We ran DFT-HSE06 on a Te substitutional on O in m-ZrO$_{2}$ (charge -1, spin 1/2, on the O site with 3 Zr at a mean 2.09 Å, about C1 symmetry, nucleus: Zr with 7 O at 2.06 to 2.26 Å, 3.22 Å from the atom with the most spin) and found that its integrated spin magnetization in the atom's Voronoi volume is 0.043 electrons, its s-projected spin magnetization within the atom's PAW sphere is 0.003 electrons, its integrated d spin density inside the atomic PAW sphere is 0.033 electrons and its f-electron spin density integrated over the atomic PAW sphere is 0.001 electrons.

When Si$_{2}$H$_{6}$* dissociation to SiH$_{3}$SiH$_{2}$* + H* over Si-precovered, Si-terminated tetragonal WSi$_{2}$(112) (14.5 adatoms/nm²) (supercell area of 1.24 nm²) is calculated with rev-vdW-DF2 (remark: not checked against measurements; the surface itself rearranges; the layer rearranges into a lower form than its reference; an adsorbed state may be short-lived; the search may have missed a lower arrangement of the layer), the surface reaction energy ΔE, each adsorbate in its own cell is -1.17 eV.

We ran rev-vdW-DF2 on an ordered monolayer of the carboxylic acid C7H5F9O2 (R-COOH → RCOO* + ½ H2, R = 1H,1H,2H,2H-perfluorohexyl) on clean Mo(110) (grafting density 3.58 molecules/nm², 1 per simulation cell) (remark: this kind of calculation missed its lab check; such changes were mostly too negative; a carboxylate has bent over, and binds through its carbon too) and found that its work function change upon coating is 0.80 eV.

When cubic SrTiO$_{3}$ (Pm-3m) doped with Zr on 6.25% of the Ti sites (1.0×10²¹ cm⁻³) (periodic array of neutral dopants, at the undoped r2SCAN lattice, site symmetry m-3m) is calculated with DFT-r2SCAN (remark: not checked against measurements; forms that distort the whole host were lower), the avg. NN bond length at the Zr atom is 2.036 Å, the Zr off-centering distance is 0.00 Å and the mean undoped-host bond length at the substitution site is 1.953 Å.

When the gas-phase reaction SiCl$_{3}$F + HCl → SiCl$_{4}$ + HF is calculated with PBE0-D3(BJ)//ωB97X-D3(BJ), the ΔH$_{rxn}$ at 298 K is 45.2 kJ/mol.

We ran optB88-vdW//rev-vdW-DF2 on the Al(C$_{2}$H$_{5}$)$_{3}$* + CuCl* → Al(C$_{2}$H$_{5}$)$_{3}$Cl* + Cu* step on the (001) facet of the η2 phase of CuAl with Al/Cu termination, Miller indices referred to axes b < c < a (remark: the same calculation in rev-vdW-DF2 missed its lab check; only an estimate, as no saddle converged) and found that its E$_{a}$ relative to separately adsorbed reactants is 0.69 eV.

We ran r2SCAN ΔSCF on HSE06 geometries on a Si atom (bonded to 1 H at 1.48 Å and 4 N at 1.79 to 2.08 Å; bonded to the added H; 1.3 Å into the amorphous Si3N4 from the interface at the N face (000-1) of GaN) at interstitial H (charge -1; 1.0 Å into the amorphous Si3N4 from the interface at the N face (000-1) of GaN) in a stack of polar-oriented GaN with Si$_{3}$N$_{4}$ overlayers (remark: atoms' shifts narrowly missed their lab check; one small model of the interface; the frozen core made Si's shifts 12% too large in test molecules) and found that its Si 2p core-electron binding energy shift (ΔCEBE), zeroed at the interior average of the amorphous Si$_{3}$N$_{4}$ film without the defect is -0.42 eV.

We ran HSE06 on r2SCAN geometries on an O atom (bonded to 1 In, 1 Ga and 1 Zn at 1.83 to 2.05 Å) in amorphous In-Ga-Zn oxide (In:Ga:Zn = 1:4:1) (defect-free, quenched sample 8) (remark: such values missed their lab check; a learned potential made the glass) and found that its C_Q(¹⁷O) is 5.13 MHz.

When an O atom (bonded to 1 In and 3 Zn; 3.32 Å from the defect) at an O vacancy holding one H (charge -1; as H on metal; the missing O was bonded to 2 In and 2 Zn; nearest metals Zn at 1.9 Å, In at 1.9 Å, Zn at 2.4 Å, In at 2.6 Å and Zn at 3.0 Å) in amorphous In-Zn-O with In:Zn = 1:2 is calculated with HSE06 on r2SCAN geometries (remark: such values missed their lab check; a learned potential made the glass; it may ionize in a larger cell; metals trap two of the electrons, and in HSE06 such forms are almost never as stable as charge +1), the C_Q(¹⁷O) is 2.04 MHz.

We ran DFT-r2SCAN on H_i near the SiO$_{2}$/Si(001) interface, biaxially stretched by 1.5% (interface 1, depth 5.5 Å (a-SiO$_{2}$), coordinated by 1 O at charge +1 and by 1 Si at charge -1, E$_{F}$ = Si VBM, H$_{2}$ reference molecules) (remark: one site in one model; its depth differs with its charge; not checked against measurements) and found that its formation energy of the -1 charge state is 2.21 eV.

When a C self-interstitial in diamond (C) (charge +1, D2 but nearly D2d symmetry, local vibrational mode: the 2nd highest of 2) is calculated with DFT-r2SCAN, the harmonic vibrational frequency shift on substituting ¹³C for the defect's ¹²C is -28.4 cm-1.

We ran DFT-HSE06 on a Na–Li defect pair (Na$_{Zn}$–Li$_{Zn}$) in wurtzite ZnO (lowest-energy structure taken separately for each charge) (remark: the pair may not be bound; not checked against measurements) and found that its E$_{f}$(strained) − E$_{f}$(unstrained) for q = -2 at E$_{F}$ = E$_{VBM}$, hydrostatic ΔV/V$_{0}$ = -1.5% is 23 meV, its E$_{f}$(strained) − E$_{f}$(unstrained) for q = -2 at E$_{F}$ = E$_{VBM}$, hydrostatic ΔV/V$_{0}$ = +1.5% is -36 meV, its ΔE$_{form}$ (-2% biaxial strain, (001) plane, q = -2, E$_{F}$ at VBM) is 8 meV, its ΔE$_{form}$ (+2% biaxial strain, (001) plane, q = -2, E$_{F}$ at VBM) is -86 meV, its formation energy at -1% strain under [100] uniaxial stress relative to the unstrained crystal, charge state -2, energetically most favourable orientation, Fermi level at the valence band maximum is -30 meV and its formation energy at +1% strain under [100] uniaxial stress relative to the unstrained crystal, charge state -2, energetically most favourable orientation, Fermi level at the valence band maximum is -41 meV.

We ran r2SCAN+rVV10 on a surface Co atom (bonded to 9 Co, and to 2 C of the adsorbate; 0.1 Å above the adsorbate-free surface's top heavy atom; one of 2 alike) beside intact adsorbed Pt(MeCp)Me3 on clean Co(0001) (θ = 1.19 nm⁻²) (remark: at best metastable, as a reacted form is lower) and found that its smallest bond length d(Co–Co) is 2.44 Å, its length of the longest cobalt–cobalt bond is 2.51 Å, its shortest Co(surface)–C(adsorbate) bond length is 2.24 Å and its d$_{max}$(Co–C) to the adsorbate is 2.33 Å.

We ran r2SCAN+rVV10 on a single Ni adatom on bare TiC(100) (remark: this method missed its lab check on metal adatoms) and found that its adatom adsorption energy E$_{ads}$ (gas-phase atom as zero, negative if bound) is -3.224 eV.

We ran LAK on r2SCAN+rVV10 geometries on 2H-MoS2 (P63/mmc) with Te on 6.25% of the S sites (2.3×10²¹ cm⁻³) (bulk layered crystal, periodic array of neutral dopants, at the undoped r2SCAN+rVV10 lattice, no spin-orbit coupling) (remark: not checked against measurements) and found that its VBM shift upon doping, with host-core alignment is 0.063 eV, its remaining spectral weight at the top of the valence band is 95 %, its Te contribution to the valence band maximum is 1.2 %, its dopant-induced CB edge shift (host-core reference) is -0.046 eV, its retained spectral weight at the conduction band minimum (CBM) is 95 % and its CBM weight on Te is 4.2 %.

We ran harmonic transition-state theory on optB88-vdW//rev-vdW-DF2 on the dissociation of adsorbed SiCl$_{2}$F into adsorbed SiCl$_{2}$ and F on the Co/Si-terminated CoSi$_{2}$(110) surface (remark: the same calculation in rev-vdW-DF2 missed its lab check on barriers) and found that its log10 of the forward rate coefficient in s⁻¹ at 200 °C is 7.9, its log10 of the forward rate coefficient in s⁻¹ at 300 °C is 8.7, its log10 of the forward rate coefficient in s⁻¹ at 400 °C is 9.3 and its log10 of the backward rate constant in site⁻¹ s⁻¹ at 300 °C and unit coverages is 10.7.

We ran r2SCAN+rVV10 on HCOOH on unpassivated GaN(10$\bar{1}$0) (undissociated, 1.01 molecules/nm²) (remark: at best metastable, as a reacted form is lower in r2SCAN+rVV10) and found that its sum of the net atomic Bader charges over the adsorbate is -0.35 e and its adsorption-induced vacuum level shift is 0.66 eV.

When the elementary step HCHO(ad) → HCO(ad) + H(ad) on acac-modified Ru(0001) (ligand density 2.5 nm⁻²) (1.59 nm² cell, acac: acetylacetonate) is calculated with RPBE//rev-vdW-DF2 (remark: any barrier to entering the layer is left out), the apparent activation energy relative to the gas-phase reactant is 0.22 eV.

We ran rev-vdW-DF2 on an ordered monolayer of the carboxylic acid C13H26O2 (R-COOH → RCOO* + H*, R = dodecyl, H* on a surface anion) on bare SnO$_{2}$(110) in the rutile structure (remark: not checked against measurements; sensitive to the slab's thickness; a small difference, which magnifies errors; at one density or more, not every molecule is bonded to the surface; at one density or more, protons moved, so the layer isn't quite the equation's product) and found that its reaction energy per additional molecule as coverage goes from 3.11 to 4.66 nm⁻² (negative if favourable) is -1.8 eV.

We ran r2SCAN+rVV10 on a (110) SrTiO$_{3}$/CaTiO$_{3}$ perovskite SL (alternating 3 and 1 cation planes, zero stress) (remark: not checked against measurements) and found that its energy measured from the phase-separated perovskites 0.75 SrTiO$_{3}$ + 0.25 CaTiO$_{3}$ is 47.8 meV per formula unit.

When interstitial S in Ni2Si [Pnma] (another low site, S next to 5 Ni and 2 Si, 1.54 Å from the nearest ideal Si site) is calculated with DFT-r2SCAN, the S Bader charge is -1.08 e and the sulfur atomic volume V from Bader partitioning is 13.3 Å3.

We ran DFT-r2SCAN on an O atom (bonded to 1 In and 2 Zn; 2.63 Å from the defect) at an O vacancy with one H 2.2 Å away (charge -1; as H on metal; the missing O was bonded to 2 In and 1 Zn; the metals nearest to the vacant site are In at 1.6 Å, In at 1.8 Å, Zn at 2.3 Å, In at 3.2 Å and In at 3.3 Å) in amorphous In-Zn-O with In:Zn = 1:1 (remark: not checked against measurements; a learned potential made the glass; the structure isn't a minimum in HSE06; it may ionize in a larger cell; metals trap two of the electrons, and in HSE06 such forms are almost never as stable as charge +1; without the cell's charged background, about 0.2 eV higher per unit of positive charge; with the core hole its sign may differ) and found that its initial-state ΔBE(O 1s) vs. the O mean in the defect-free film is -0.57 eV and its defect-induced initial-state shift in the O 1s binding energy of the same atom is -0.22 eV.

When an O atom (neighbours Zn at 1.92 Å (which has 4 O), Zn at 2.08 Å (4 O), In at 2.16 Å (5 O), In at 2.28 Å (5 O); 3.24 Å from the defect) at an O vacancy (charge +2; the missing O was bonded to 1 In, 1 Ga and 1 Zn; nearest metals In at 2.6 Å, Zn at 2.7 Å, Zn at 2.8 Å, Ga at 2.9 Å and In at 3.1 Å) in amorphous InGaZnO4 (cooled at 270 K/ps) (1 eV broadening, energy scale calibrated to ZnO's measured peak) is calculated with r2SCAN with half a core hole (remark: such values missed their lab check; a learned potential made the glass; includes a lasting rearrangement of the glass), the rising-edge energy at 0.25 Mb in the O K-edge absorption spectrum is 531.47 eV, the O K-edge XAS centroid (528–548 eV) is 538.60 eV, the E$_{peak}$ (O K-edge XAS, peak 1 of 4) is 534.9 eV, the energy position of oxygen K-edge XANES peak 2 of 4 is 537.6 eV, the hν at O K-edge XAS peak 3 of 4 is 542.7 eV and the oxygen K-edge absorption peak energy (4th of 4 peaks) is 545.7 eV.

When the reaction La-O + H2O → La-OH + H-O of one molecule with one La-O bond in vitreous La$_{2}$Hf$_{2}$O$_{7}$ (2.5 Å bond (low-product choice), La attacked with 7 O neighbours, leaving O with 2 Hf and 1 La neighbours at 105° and 108° to the bond) is calculated with r2SCAN+rVV10 (remark: this method missed its lab check on reaction energies; a learned potential made the glass; other bonds change too; the search is unsure in glasses with a metal; the attacked bond doesn't fully break; the energy may include a settling of the glass), the reaction energy relative to the gas-phase molecule and the pristine glass (negative = exothermic) is -1.83 eV.